Computed values

binary-encounter-Bethe (BEB) theory on G0W0 levels//ωB97X-D3(BJ) predicts that gaseous ZnMe2(NHMe2) (name: (dimethylamine)dimethylzinc) (remark: not checked against measurements) has an electron-impact ionization rate coefficient (Maxwellian electrons, kT = 2 eV) of 5.3e-16 m³/s, an electron-impact ionization rate coefficient (Maxwellian electrons, kT = 3 eV) of 3.9e-15 m³/s, an electron-impact ionization rate coefficient (Maxwellian electrons, kT = 5 eV) of 2.4e-14 m³/s and an electron-impact ionization rate coefficient (Maxwellian electrons, kT = 10 eV) of 1.2e-13 m³/s.

binary-encounter-Bethe (BEB) theory on G0W0 levels//ωB97X-D3(BJ) gives gaseous ZrOF (name: fluorooxozirconium) (remark: not checked against measurements) an electron-impact ionization rate coefficient (Maxwellian electrons, kT = 2 eV) of 6.2e-16 m³/s, an electron-impact ionization rate coefficient (Maxwellian electrons, kT = 3 eV) of 3.2e-15 m³/s, an electron-impact ionization rate coefficient (Maxwellian electrons, kT = 5 eV) of 1.5e-14 m³/s and an electron-impact ionization rate coefficient (Maxwellian electrons, kT = 10 eV) of 6.2e-14 m³/s.

binary-encounter-Bethe (BEB) theory on G0W0 levels//ωB97X-D3(BJ) gives gaseous MoF5Cl (name: chloropentafluoromolybdenum) (remark: not checked against measurements) an electron-impact ionization rate coefficient (Maxwellian electrons, kT = 2 eV) of 5.5e-17 m³/s, an electron-impact ionization rate coefficient (Maxwellian electrons, kT = 3 eV) of 7.9e-16 m³/s, an electron-impact ionization rate coefficient (Maxwellian electrons, kT = 5 eV) of 8.1e-15 m³/s and an electron-impact ionization rate coefficient (Maxwellian electrons, kT = 10 eV) of 5.9e-14 m³/s.

binary-encounter-Bethe (BEB) theory on G0W0 levels//ωB97X-D3(BJ) gives gaseous GaH(NH2) (name: amidohydridogallium) (remark: not checked against measurements) an electron-impact ionization rate coefficient (Maxwellian electrons, kT = 2 eV) of 4.1e-16 m³/s, an electron-impact ionization rate coefficient (Maxwellian electrons, kT = 3 eV) of 2.5e-15 m³/s, an electron-impact ionization rate coefficient (Maxwellian electrons, kT = 5 eV) of 1.2e-14 m³/s and an electron-impact ionization rate coefficient (Maxwellian electrons, kT = 10 eV) of 5.4e-14 m³/s.

binary-encounter-Bethe (BEB) theory on G0W0 levels//ωB97X-D3(BJ) gives gaseous Zr(CF3)(OMe)3 (name: trimethoxo(trifluoromethyl)zirconium) (remark: not checked against measurements) an electron-impact ionization rate coefficient (Maxwellian electrons, kT = 2 eV) of 3.4e-16 m³/s, an electron-impact ionization rate coefficient (Maxwellian electrons, kT = 3 eV) of 3.2e-15 m³/s, an electron-impact ionization rate coefficient (Maxwellian electrons, kT = 5 eV) of 2.4e-14 m³/s and an electron-impact ionization rate coefficient (Maxwellian electrons, kT = 10 eV) of 1.4e-13 m³/s.

binary-encounter-Bethe (BEB) theory on G0W0 levels//ωB97X-D3(BJ) predicts that gaseous Cu(NEt2) (name: (diethylamido)copper) (remark: not checked against measurements) has an electron-impact ionization rate coefficient (Maxwellian electrons, kT = 2 eV) of 9.5e-16 m³/s, an electron-impact ionization rate coefficient (Maxwellian electrons, kT = 3 eV) of 5.5e-15 m³/s, an electron-impact ionization rate coefficient (Maxwellian electrons, kT = 5 eV) of 2.9e-14 m³/s and an electron-impact ionization rate coefficient (Maxwellian electrons, kT = 10 eV) of 1.4e-13 m³/s.

binary-encounter-Bethe (BEB) theory on G0W0 levels//ωB97X-D3(BJ) predicts that gaseous NbI3 (name: niobium triiodide) (remark: not checked against measurements) has an electron-impact ionization rate coefficient (Maxwellian electrons, kT = 2 eV) of 1.4e-15 m³/s, an electron-impact ionization rate coefficient (Maxwellian electrons, kT = 3 eV) of 9.2e-15 m³/s, an electron-impact ionization rate coefficient (Maxwellian electrons, kT = 5 eV) of 4.9e-14 m³/s and an electron-impact ionization rate coefficient (Maxwellian electrons, kT = 10 eV) of 2.1e-13 m³/s.

binary-encounter-Bethe (BEB) theory on G0W0 levels//ωB97X-D3(BJ) gives gaseous AlMe2(StBu) (name: (tert-butanethiolato)dimethylaluminium) (remark: not checked against measurements) an electron-impact ionization rate coefficient (Maxwellian electrons, kT = 2 eV) of 7.8e-16 m³/s, an electron-impact ionization rate coefficient (Maxwellian electrons, kT = 3 eV) of 6e-15 m³/s, an electron-impact ionization rate coefficient (Maxwellian electrons, kT = 5 eV) of 3.8e-14 m³/s and an electron-impact ionization rate coefficient (Maxwellian electrons, kT = 10 eV) of 1.9e-13 m³/s.

binary-encounter-Bethe (BEB) theory on G0W0 levels//ωB97X-D3(BJ) predicts that gaseous MoBr2(CO)4 (name: dibromotetracarbonylmolybdenum) (remark: not checked against measurements) has an electron-impact ionization rate coefficient (Maxwellian electrons, kT = 2 eV) of 1.1e-15 m³/s, an electron-impact ionization rate coefficient (Maxwellian electrons, kT = 3 eV) of 7.3e-15 m³/s, an electron-impact ionization rate coefficient (Maxwellian electrons, kT = 5 eV) of 4.1e-14 m³/s and an electron-impact ionization rate coefficient (Maxwellian electrons, kT = 10 eV) of 1.9e-13 m³/s.

binary-encounter-Bethe (BEB) theory on G0W0 levels//ωB97X-D3(BJ) predicts that gaseous SO2Cl2 (name: sulfuryl chloride) (remark: not checked against measurements) has an electron-impact ionization rate coefficient (Maxwellian electrons, kT = 2 eV) of 9.6e-17 m³/s, an electron-impact ionization rate coefficient (Maxwellian electrons, kT = 3 eV) of 1.2e-15 m³/s, an electron-impact ionization rate coefficient (Maxwellian electrons, kT = 5 eV) of 1e-14 m³/s and an electron-impact ionization rate coefficient (Maxwellian electrons, kT = 10 eV) of 6.5e-14 m³/s.

binary-encounter-Bethe (BEB) theory on G0W0 levels//ωB97X-D3(BJ) predicts that gaseous WI3 (name: tungsten triiodide) (remark: not checked against measurements) has an electron-impact ionization rate coefficient (Maxwellian electrons, kT = 2 eV) of 1.4e-15 m³/s, an electron-impact ionization rate coefficient (Maxwellian electrons, kT = 3 eV) of 9.5e-15 m³/s, an electron-impact ionization rate coefficient (Maxwellian electrons, kT = 5 eV) of 5e-14 m³/s and an electron-impact ionization rate coefficient (Maxwellian electrons, kT = 10 eV) of 2.1e-13 m³/s.

binary-encounter-Bethe (BEB) theory on G0W0 levels//ωB97X-D3(BJ) predicts that gaseous AlH2(nPr) (name: dihydrido(propyl)aluminium) (remark: not checked against measurements) has an electron-impact ionization rate coefficient (Maxwellian electrons, kT = 2 eV) of 3e-16 m³/s, an electron-impact ionization rate coefficient (Maxwellian electrons, kT = 3 eV) of 2.7e-15 m³/s, an electron-impact ionization rate coefficient (Maxwellian electrons, kT = 5 eV) of 1.9e-14 m³/s and an electron-impact ionization rate coefficient (Maxwellian electrons, kT = 10 eV) of 9.6e-14 m³/s.

binary-encounter-Bethe (BEB) theory on G0W0 levels//ωB97X-D3(BJ) gives gaseous CF3O (name: trifluoromethoxy radical) (remark: not checked against measurements) an electron-impact ionization rate coefficient (Maxwellian electrons, kT = 2 eV) of 1e-17 m³/s, an electron-impact ionization rate coefficient (Maxwellian electrons, kT = 3 eV) of 1.9e-16 m³/s, an electron-impact ionization rate coefficient (Maxwellian electrons, kT = 5 eV) of 2.5e-15 m³/s and an electron-impact ionization rate coefficient (Maxwellian electrons, kT = 10 eV) of 2.3e-14 m³/s.

binary-encounter-Bethe (BEB) theory on G0W0 levels//ωB97X-D3(BJ) predicts that gaseous InH2(tBu) (name: (tert-butyl)dihydridoindium) (remark: not checked against measurements) has an electron-impact ionization rate coefficient (Maxwellian electrons, kT = 2 eV) of 5.3e-16 m³/s, an electron-impact ionization rate coefficient (Maxwellian electrons, kT = 3 eV) of 4e-15 m³/s, an electron-impact ionization rate coefficient (Maxwellian electrons, kT = 5 eV) of 2.5e-14 m³/s and an electron-impact ionization rate coefficient (Maxwellian electrons, kT = 10 eV) of 1.2e-13 m³/s.

binary-encounter-Bethe (BEB) theory on G0W0 levels//ωB97X-D3(BJ) predicts that gaseous HfOBr (name: bromooxohafnium) (remark: not checked against measurements) has an electron-impact ionization rate coefficient (Maxwellian electrons, kT = 2 eV) of 6.1e-16 m³/s, an electron-impact ionization rate coefficient (Maxwellian electrons, kT = 3 eV) of 4e-15 m³/s, an electron-impact ionization rate coefficient (Maxwellian electrons, kT = 5 eV) of 2.1e-14 m³/s and an electron-impact ionization rate coefficient (Maxwellian electrons, kT = 10 eV) of 9.2e-14 m³/s.

binary-encounter-Bethe (BEB) theory on G0W0 levels//ωB97X-D3(BJ) predicts that gaseous InEtCl2 (name: dichloro(ethyl)indium) (remark: not checked against measurements) has an electron-impact ionization rate coefficient (Maxwellian electrons, kT = 2 eV) of 3.5e-16 m³/s, an electron-impact ionization rate coefficient (Maxwellian electrons, kT = 3 eV) of 3.2e-15 m³/s, an electron-impact ionization rate coefficient (Maxwellian electrons, kT = 5 eV) of 2.2e-14 m³/s and an electron-impact ionization rate coefficient (Maxwellian electrons, kT = 10 eV) of 1.2e-13 m³/s.